Calculated properties

When a Ga atom (bonded to 4 O at 1.80 to 1.90 Å) (the higher in coupling of 2 such) in amorphous InGaZnO$_{4}$ quenched at 270 K/ps (defect-free, quenched sample 7) is calculated with LAK on r2SCAN geometries (remark: such values missed their lab check; a learned potential made the glass), the quadrupole coupling C_Q of ⁷¹Ga is -16.6 MHz.